DFT results

Formula	Space group	Method	Minimum principal converse piezoelectric coefficient d with the field along the polar axis [pC/N]	Largest squared coupling factor of the thickness-shear mode [%]	Maximum e31,f [C m⁻²]	Maximum energy harvesting figure of merit e31,f²/ε [GPa]
NaSnF₃	P6₃mc	GGA-PBEsol	3.1	32.2	0.34	1.8
AlO(OH)	Pmn2₁	r²SCAN	-0.9	4.4	0.95	7.7
La₃InS₆	Pnn2	r²SCAN	-3.2	0.9	0.22	0.3
PbF2	P63mc	GGA-PBEsol	5.8	37.7	1.23	5.3
YBiMoO₆	Pca2₁	r²SCAN	1.3	15.5	0.95	3.9
BaGeP₂S₆	P2₁	r²SCAN	-7.6	3.9	0.27	0.7
DyGeBO₅	P3₁	GGA-PBEsol	-0.3	3.1	0.68	4.6
CsNbMoO₆	P4₁	r²SCAN	-3.2	5.2	0.88	2.0